Computed values

| Compound | System | Theory | Remark | Result |
|---|---|---|---|---|
| silicon (Si) | Si(i)–Au(Si) complex, charge -1, atom: Au with 5 Si at 2.29 to 2.58 Å, part of the defect | PBEsol ΔSCF on r²SCAN geometries | such values missed their lab check, which had only other elements; the reference defect: the ground state's spin is unsure; one k-point can split like atoms by about 0.3 eV; the frozen core may make Au's shifts too large; less sure, as charge may have moved towards the hole | Au 4f core-level binding energy shift relative to substitutional Au on the Si site in charge state -1 -0.09 eV |
| alpha-quartz silicon dioxide | Au(i), charge +1, atom: Au with 2 O at 2.07 Å, part of the defect | HSE06 ΔSCF on r²SCAN geometries | such values missed their lab check, which had only other elements; the frozen core may make Au's shifts too large | Au 4f core-level binding energy shift relative to substitutional Au on the Si site in charge state -3 5.44 eV |